## a free-standing (111) film of 2 cation layers cut from polar orthorhombic (Pca21) Hf0.5Zr0.5O2, polar axis c, Hf and Zr in alternate planes, bare
r²SCAN+rVV10 results
remark: the same calculation in HSE06 missed its lab check; the k-mesh can miss a band edge
depth of the bulk valence band maximum below the vacuum level of the positive polar face: 6.86 eV
bulk-referenced IP on the negative side of the polarization: 7.61 eV

## a free-standing (011) film of 8 cation layers cut from monoclinic (P21/c) ZrO2, at -1.5% biaxial strain, bare
one-shot HSE06 on r²SCAN+rVV10 orbitals and geometries results
remark: this method missed its lab check; the k-mesh can miss a band edge
IE from the bulk valence band edge (two-face mean): 8.01 eV